{"compound": "Ag₂Br₈Po", "space_group": "C2/m", "method": "r²SCAN+rVV10", "nearest neighbours (Br–Br) [Å]": 2.38, "nearest neighbours (Ag–Br) [Å]": 2.61, "nearest neighbours (Po–Br) [Å]": 2.77}
{"compound": "Li2HfS3", "space_group": "C2/c", "method": "DFT-r2SCAN", "nearest neighbours (Hf–S) [Å]": 2.53, "nearest neighbours (Li–S) [Å]": 2.56}
{"compound": "ScTeZr", "space_group": "P4/nmm", "method": "DFT-r2SCAN", "nearest neighbours (Zr–Zr) [Å]": 2.91, "nearest neighbours (Sc–Te) [Å]": 2.92}
{"compound": "Ge₂Na₃PaSe₆", "space_group": "C2/m", "method": "r²SCAN+rVV10", "nearest neighbours (Pa–Se) [Å]": 2.78, "nearest neighbours (Ge–Se) [Å]": 2.82, "nearest neighbours (Na–Se) [Å]": 2.98}
{"compound": "Co₂N₂Ra", "space_group": "I4/mcm", "method": "DFT-r2SCAN", "nearest neighbours (Co–N) [Å]": 1.75, "nearest neighbours (Ra–N) [Å]": 3.26}
{"compound": "CsHgF6", "space_group": "C2/m", "method": "DFT-r2SCAN", "nearest neighbours (Hg–F) [Å]": 1.91, "nearest neighbours (Cs–F) [Å]": 3.08}
{"compound": "As₂In₂Sr", "space_group": "P2/m", "method": "r²SCAN+rVV10", "nearest neighbours (In–As) [Å]": 2.68, "nearest neighbours (Sr–As) [Å]": 3.09}
{"compound": "CrHf₂Mn₃", "space_group": "R3̄m", "method": "DFT-r2SCAN", "nearest neighbours (Cr–Mn) [Å]": 2.50, "nearest neighbours (Hf–Mn) [Å]": 2.91}
{"compound": "U2FeAl20", "space_group": "I-42m", "method": "DFT-r2SCAN", "nearest neighbours (Fe–Al) [Å]": 2.44, "nearest neighbours (Al–Al) [Å]": 2.61, "nearest neighbours (U–Al) [Å]": 2.90}
{"compound": "RbS₄TiY", "space_group": "P2₁/m", "method": "r²SCAN+rVV10", "nearest neighbours (Ti–S) [Å]": 2.21, "nearest neighbours (Y–S) [Å]": 2.78, "nearest neighbours (Rb–S) [Å]": 3.21}
{"compound": "CuO₆SrTe₂", "space_group": "C2/c", "method": "r²SCAN+U", "nearest neighbours (Te–O) [Å]": 1.83, "nearest neighbours (Cu–O) [Å]": 1.93, "nearest neighbours (Sr–O) [Å]": 2.58}
{"compound": "AgTeF5", "space_group": "Pnma", "method": "r²SCAN+rVV10", "nearest neighbours (Te–F) [Å]": 1.92, "nearest neighbours (Ag–F) [Å]": 2.49}
{"compound": "Cs₂F₁₂NiPd₃", "space_group": "C2/m", "method": "r²SCAN+U", "nearest neighbours (Ni–F) [Å]": 1.95, "nearest neighbours (Pd–F) [Å]": 1.97, "nearest neighbours (Cs–F) [Å]": 3.01}
{"compound": "Nb₁₂Sn₃V", "space_group": "Pmmm", "method": "DFT-r2SCAN", "nearest neighbours (Nb–Nb) [Å]": 2.48, "nearest neighbours (Nb–V) [Å]": 2.85, "nearest neighbours (Nb–Sn) [Å]": 2.94}
{"compound": "GeRu₅V₂", "space_group": "Pbam", "method": "DFT-r2SCAN", "nearest neighbours (Ru–Ge) [Å]": 2.48, "nearest neighbours (V–Ru) [Å]": 2.48}
{"compound": "Mg₃Sc₃Zn₂", "space_group": "R3m", "method": "DFT-r2SCAN", "nearest neighbours (Sc–Zn) [Å]": 2.94, "nearest neighbours (Mg–Mg) [Å]": 2.95, "nearest neighbours (Sc–Mg) [Å]": 2.96}